## zinc-blende AlAs, Al antisite on the As site, spin magnetic moments of 3 and 2 μB in charge states +1 and 0, respectively
DFT (r2SCAN) results
remark: such values missed their lab check
emission width at 0 K (electron capture at charge +1): 0.17 eV
emission width at 0 K (hole capture at charge 0): 0.17 eV

## ordered Hf0.5Zr0.5O2 [Pc, monoclinic], oxygen–zirconium divacancy, O site, 1 Hf + 2 Zr neighbours at a mean 2.11 Å, net moment 1 μB at charge -1 and 0 μB at charge -2
DD-r²SCAN results
remark: one charge is never the lowest (negative U); such values missed their lab check
emission width at 0 K (electron capture at charge -1): 0.59 eV

## 4H-SiC, complex formed by a Si vacancy and the O interstitial, Si_h site, net magnetic moment 0 μB when the charge is 0 and 1 μB when it is -1
DFT (r2SCAN) results
remark: the same atoms are lower as another defect; the spin is unsure; may be a broken-symmetry spin state; such values missed their lab check
emission width at 0 K (electron capture at charge 0): 0.28 eV
emission width at 0 K (hole capture at charge -1): 0.39 eV

## β-Ga2O3 [C2/m, monoclinic], Cd-for-Ga substitution, on Ga bonded to 6 O at 2.00 Å on average, magnetization 1 μB per cell at charge 0 and 0 μB per cell at charge -1
hybrid DFT (HSE06) results
remark: such values missed their lab check
emission width at 0 K (electron capture at charge 0): 0.49 eV